DFT results

A Be–H defect pair (Be_Si–H_i) in 4H-SiC (4H polytype, charge 0, spin 1/2, on the quasi-cubic site of Si, about C1 symmetry, nucleus: C with 1 Be at 1.78 Å and 3 Si at 1.85 to 1.87 Å, 3.14 Å from the atom with the most spin) was studied in hybrid DFT (HSE06), where its isotropic ¹³C hyperfine coupling constant equals 12.6 MHz, its dipolar part of the ¹³C hyperfine interaction, (A∥ − A_iso)/2 equals 12.7 MHz, its spin density integrated over the atom's Voronoi cell equals 0.117 electrons, its s-projected spin magnetization within the atom's PAW sphere equals 0.004 electrons and its site-projected net spin of p character (PAW sphere) equals 0.071 electrons.

Within hybrid DFT (HSE06), N on C's site next to S on C's site in C [Fd-3m] (charge 0, spin 1/2, about Cs symmetry, nucleus: C with 4 C at 1.53 to 1.58 Å, 2.95 Å from the atom with the most spin, mean of 2 alike) (remark: this charge is never the stable one) is found to have an isotropic ¹³C hyperfine coupling constant of 49.6 MHz, a dipolar part of the ¹³C hyperfine interaction, (A∥ − A_iso)/2 of 0.87 MHz, a spin density integrated over the atom's Voronoi cell of 0.012 electrons, a s-projected spin magnetization within the atom's PAW sphere of 0.006 electrons and a site-projected net spin of p character (PAW sphere) of 0.003 electrons.